First-principles data

Na$_{4}$CdAs$_{2}$ in R-3m, rhombohedral, (0001) plane strained biaxially by -1.2% | GW (G0W0@r2SCAN) | calculated smallest direct gap 1.576 eV
Mo2VReS8 in Imm2, -2.4% biaxial strain in the (010) plane | r2SCAN+D3(BJ) | longest distance from Re to its first shell of neighbours 2.358 Å | strain normal to the (010) plane 0.965 %
ScAsO$_{3}$ in R3m, rhombohedral | hybrid DFT (HSE06) | calculated smallest direct gap 5.827 eV | shear modulus (Hill average) 33.07 GPa | Young's modulus (Hill average) 88.69 GPa | elastic constant C11 189.4 GPa | elastic constant C12 106.9 GPa | elastic constant C13 54.33 GPa
CCl$_{4}$ in I-42m, tetragonal | HSE06+D3 | volume 28.2 Å³/atom
Ba$_{2}$HfSe$_{4}$ in P2$_{1}$/m, monoclinic, applied [100]–[010] shear of +1.12% | hybrid DFT (HSE06) | calculated smallest direct gap 2.999 eV | energy relative to the unstrained cell 0.009 meV/atom | shear stress 0.009 GPa
Mg$_{2}$Cd$_{3}$S$_{4}$Se in Imm2, orthorhombic, in the unit cell of Mg$_{2}$Zn$_{3}$S$_{4}$Se | hybrid DFT (HSE06) | calculated band gap 3.14 eV
Hg$_{3}$PdGa$_{2}$Al$_{3}$ in P-62m, hexagonal | hybrid DFT (HSE06) (remark: doubtful) | density of states within about 0.2 eV of the Fermi level 0.354 states/eV per atom
Cd$_{2}$InSbO$_{6}$ in R3, rhombohedral, uniaxial strain ∥ [0001]: +2.25%, transverse dimensions constant | DFT (r2SCAN) | hole mass (harmonic mean over directions) 2.248 m_e | energy relative to the unstrained cell 3.425 meV/atom | uniaxial stress, positive in tension 4.260 GPa